Computed values

According to scalar-relativistic r2SCAN, an isolated pair of neutral Ta and Pb atoms (lowest electronic state found, positive if the Pb end is positive) has a net electric dipole at a pair distance of 1 Å of -5.48 D, a net electric dipole at a pair distance of 1.1 Å of -5.79 D, a net electric dipole at a pair distance of 1.2 Å of -3.38 D, a net electric dipole at a pair distance of 1.3 Å of -3.52 D, a net electric dipole at a pair distance of 1.4 Å of -3.32 D and a net electric dipole at a pair distance of 1.5 Å of -2.94 D. According to ωB97X-D3(BJ), gaseous Ta(NH2)2Cl3 has an electric dipole magnitude of 2.71 D. According to ωB97X-D3(BJ), gaseous MoO2((CH3)3CNH)F has an electric dipole magnitude of 4.78 D. At the ωB97X-D3(BJ) level, gaseous RuH(Me-amd)2(SiHCl2)(CO) (Me-amd: N,N'-dimethylacetamidinate) shows an electric dipole magnitude of 9.18 D. According to ωB97X-D3(BJ), gaseous RhClF2 has an electric dipole magnitude of 1.71 D. At the ωB97X-D3(BJ) level, gaseous Al(CH3CH2O)(CH3)2 shows an electric dipole magnitude of 1.03 D. At the ωB97X-D3(BJ) level, gaseous Rh(C2H4)2(acac)(NH2)2 (acac: acetylacetonate) shows an electric dipole magnitude of 3.14 D.